{"compound": "Zn6PtRh", "space_group": "Fmmm", "method": "r2SCAN meta-GGA", "theoretical band gap E_g [eV]": 0.00}
{"compound": "Nb2ZnEu3O9", "space_group": "P-3m1", "method": "r2SCAN meta-GGA", "ΔE_f [eV per atom]": -2.96}
{"compound": "NpCu2Li2Se4", "space_group": "C2/m", "method": "r2SCAN meta-GGA", "⟨V_Bader⟩(Li) [Å3]": 4.4, "⟨V_Bader⟩(Cu) [Å3]": 14.0, "⟨V_Bader⟩(Np) [Å3]": 19.7, "⟨V_Bader⟩(Se) [Å3]": 33.0}
{"compound": "AcCeRb2Se4", "space_group": "P2/m", "method": "HSE06 hybrid DFT", "theoretical smallest valence-to-conduction band separation at the same k-point [eV]": 3.15}